r²SCAN gives Y3InO6 (No. 148) a 4d orbital population per Y atom (occupied states) of 1.2, an Y 4d-band center vs. VBM (occupied states) of -1.99 eV, a 5s orbital population per In atom (occupied states) of 0.6, an In 5s-band center vs. VBM (occupied states) of -5.32 eV, a 5p orbital population per In atom (occupied states) of 0.7 and an In 5p-band center vs. VBM (occupied states) of -2.65 eV.
r2SCAN+rVV10 gives Cs3CePu2S6 (No. 12) a 5f orbital population per Pu atom (occupied states) of 5.3, a Pu 5f-band center vs. VBM (occupied states) of -1.06 eV, a 3p orbital population per S atom (occupied states) of 4.8 and a S 3p-band center vs. VBM (occupied states) of -3.08 eV.